Calculated properties

rVV10 gives MgGe2ZrO5 (space group P3m1) an orientationally averaged effective hole mass (harmonic average) of 4.318 m₀. GGA-PBEsol predicts that tetragonal BaTiO3 (space group P4mm) (+2% biaxial strain in the (110) plane, other dimensions held) has a strain energy Es of 9.007 meV atom⁻¹ and a mean in-plane stress (negative in compression) of 5.804 GPa. SevenNet-0 (machine-learned potential) predicts that O6Pb2SnZr (space group No. 107) has a ΔHf of -1.96 eV atom⁻¹. GGA-PBE predicts that AlSi3 (space group No. 187) has a volume of 14.9 A^3/atom. MACE-MPA-0 (machine-learned potential) predicts that Ru2PtIrSi4 (space group Pm) (remark: without LO-TO splitting) has a highest Γ-point phonon frequency of 403 1/cm. GGA-PBE gives Al4Cr3Sn6 (space group No. 40) a max. atomic spin moment ms of 2.590 μ_B. vdW-DF-cx predicts that CoNiPt2 (space group No. 65) (+2% (010) biaxial strain, out-of-plane dimension fixed) has a calculated band gap of 0.00 eV. GGA-PBE predicts that K2TaNbO6 (space group P4mm) (-0.8% biaxial strain in the (001) plane) has a lattice constant a of 3.979 Å, a cell parameter along the c axis of 8.317 Å, a crystal density of 5.649 g/cm^3, an average nearest-neighbour interatomic distance of 2.106 Å, a minimum distance from O to its nearest neighbors of 1.863 Å and a first-shell O bond distance (max.) of 1.998 Å.